Simulation summary

PET-OMAD-S (machine-learned potential) run on Ag3Pd4Ta2 in C2/m, no. 12 finished: atomic volume = 15.6 Å³ per atom
PET-MAD-S 1.6 (machine-learned potential) run on BiSc2Se in R-3m, no. 166 finished: atomic volume = 23.5 Å³ per atom
r2SCAN+D3(BJ)-ATM run on Ba4Cl4Si in C2/m, no. 12 finished: atomic volume = 39.6 Å³ per atom
HSE06 run on SiSn5 in Cmc2_1, no. 36 finished: atomic volume = 34.9 Å³ per atom